When the (100) surface plane of CaGe₄O₉ (No. 5) (O termination above Ge (out of GeO), O (out of GeO) and O) is calculated with r2SCAN, the specific surface energy is 1.17 J/m². When the (101) surface of Sc2RuAg3 (P4/mmm) (ending in ScAg over RuAg) is calculated with r2SCAN, the specific surface energy is 1.52 J/m². We ran r2SCAN+rVV10 on the (1-10) surface of C20H28N4NiO14 (P-1) (ending in H over H2N (out of CH4ON), 2 C (out of C4H), C2H (out of C4H), CH2O (out of CH4ON), HO and N) and found that its specific surface energy is 0.25 J/m². We ran r2SCAN on the (211) surface plane of dinickel boride (No. 140) (B termination above Ni) and found that its specific surface energy is 2.41 J/m². We ran r2SCAN+U on the (001) surface plane of wolframite-type manganese molybdate (O termination above O and MnMo) and found that its specific surface energy is 0.83 J/m². We ran r2SCAN on the (100) surface plane of intermetallic Zr₂TiZn₃ (No. 123) (a half layer of Zn termination above Zr₂Ti) and found that its specific surface energy is 2.02 J/m². When the (010) surface plane of Nb₂Pd₃S₈ (niobium palladium sulfide) (No. 55) (S termination above Pd and S) is calculated with r2SCAN, the specific surface energy is 0.26 J/m². When the (100) surface plane of intermetallic Ba₃Pt₄Al₄ (No. 63) (Ba termination above Pt) is calculated with r2SCAN, the specific surface energy is 0.80 J/m².